With transition-state theory on rev-vdW-DF2//r2SCAN+rVV10, we obtain for RuO4 adsorbed on a full inhibitor layer of diethyl sulfide (bound by Et2S → C2H5S* + C2H5*; 2.2 per nm²) on bare TiN(100) (1.78 nm² cell, gas at 10 Pa) (remark: not checked against measurements; its electronic state is in doubt; with estimated vibrations) a log10 of the fractional coverage of physisorbed or chemisorbed intact molecules in equilibrium with the gas at 250 °C, not counting reactions of 0.0. Calculations on bis(ethylcyclopentadienyl)ruthenium adsorbed on a full inhibitor layer of 3-hexyne (bound by hexyne + H* → C6H11*; 2.7 per nm²) on a-MoO<sub>3</sub> surface (4.1 OH nm⁻²) representing the native oxide of molybdenum (A = 1.46 nm², P = 10 Pa) with transition-state theory on rev-vdW-DF2//r2SCAN+rVV10 (remark: not checked against measurements; one patch of a glass that a learned potential made; with estimated vibrations) yield a log10 of the fractional coverage of physisorbed or chemisorbed intact molecules in equilibrium with the gas at 250 °C, not counting reactions of -9.5.